Calculated properties

According to hybrid DFT (HSE06), the carbon interstitial (C_i) in the vicinity of the SiO2–4H-SiC(1-100) interface (1.1 Å into the amorphous SiO2 from interface 1, bonded to 1 C + 1 O at charge +2, bonded to 1 O + 2 Si at charge -2) (remark: one site in one model) has a total spin magnetization in charge state +1 of 1 Bohr magnetons, a shortest interatomic distance from the C atom to a bonded neighbour, O, charge state +1 of 1.265 Å, an IAO charge of the C atom, charge state +1 of 0.33 e and a highest Hirshfeld atomic spin density, on C, q = +1 of 0.58 Bohr magnetons.